Simulation summary

r2SCAN+D3(BJ) predicts that trigonal Ga₂SeS (P3m1) (+1.5% uniaxial deformation along [11̄00]) has an energy relative to the unstrained structure of 1.636 meV atom⁻¹ and a uniaxial stress (tension positive) of 1.510 GPa. N12 predicts that brookite (titanium dioxide) (+2.25% shear, axes [100] and [001]) has an energy relative to the unstrained structure of 1.709 meV atom⁻¹ and a stress in shear of 2.302 GPa. LDA predicts that tetragonal Ca₄AsSeSCl (I4̄m2) (+1% uniaxial deformation along [100], cell otherwise fixed) has an energy relative to the unstrained structure of 0.938 meV atom⁻¹ and a uniaxial stress (tension positive) of 1.236 GPa. PET-OMat-S+D3(BJ) (machine-learned potential) predicts that monoclinic Zn₂Rb₂OSe₂ (C2/m) (+1% uniaxial deformation along [100]) has an energy relative to the unstrained structure of 0.607 meV atom⁻¹ and a uniaxial stress (tension positive) of 0.813 GPa. PBEsol predicts that Ag3As11 (Cm) (+2% biaxial strain in the (001) plane) has an energy relative to the unstrained structure of 4.316 meV atom⁻¹. revTPSS gives AlN (aluminum nitride) (-0.5% uniaxial deformation along [0001]) an energy relative to the unstrained structure of 0.282 meV atom⁻¹ and a uniaxial stress (tension positive) of -1.564 GPa. PET-OMat-S (machine-learned potential) gives monoclinic Sn₂AgYS₄ (P2/m) (+2% uniaxial deformation along [001]) an energy relative to the unstrained structure of 2.225 meV atom⁻¹ and a uniaxial stress (tension positive) of 1.522 GPa. r2SCAN gives zinc-blende InSb (F-43m) (+3.6% uniaxial strain along [110]) an energy relative to the unstrained structure of 7.681 meV atom⁻¹ and a uniaxial stress (tension positive) of 1.959 GPa. PBEsol gives 3C-silicon carbide (F4̄3m) (+4.5% (111) biaxial strain, out-of-plane dimension fixed) an energy relative to the unstrained structure of 71.03 meV atom⁻¹ and a mean in-plane stress σ∥ (positive = tensile) of 22.13 GPa. optB88-vdW predicts that double perovskite ScBa₂SbO₆ ((001) plane strained biaxially by +0.75%) has an energy relative to the unstrained structure of 1.391 meV atom⁻¹ and a mean in-plane stress σ∥ (positive = tensile) of 2.040 GPa. MACE-MPA-0 (machine-learned potential) gives MnP-type nickel germanide ((010) plane strained biaxially by -0.8%) an energy relative to the unstrained structure of 0.592 meV atom⁻¹ and a mean in-plane stress σ∥ (positive = tensile) of -0.863 GPa. optB88-vdW predicts that BN (F-43m) (+1.2% uniaxial strain along [001]) has an energy relative to the unstrained structure of 1.825 meV atom⁻¹ and a uniaxial stress (tension positive) of 8.717 GPa. r2SCAN+rVV10 gives tetragonal Pb₂SeTe (P4/nmm) ((001) plane strained biaxially by +2.4%) (remark: doubtful) an energy relative to the unstrained structure of 14.28 meV atom⁻¹. r2SCAN predicts that monoclinic GaNaAs (C2/m) (+2.25% shear, axes [001] and [010]) has an energy relative to the unstrained structure of 0.499 meV atom⁻¹ and a stress in shear of 0.306 GPa. PBEsol predicts that rhombohedral SrRaBr₄ (R3̄m) ((0001) plane strained biaxially by +1%) has an energy relative to the unstrained structure of 0.727 meV atom⁻¹ and a mean in-plane stress σ∥ (positive = tensile) of 0.325 GPa. r2SCAN gives Ca3WO6 (P21/c) (+1.2% biaxial strain in the (100) plane) an energy relative to the unstrained structure of 2.829 meV atom⁻¹ and a mean in-plane stress σ∥ (positive = tensile) of 2.888 GPa.